First-principles data

Task: estimate the MS-B86bl result for Sc3GeN (Pm-3m) (at 12 GPa).
Answer: volume 15.4 Å³ per atom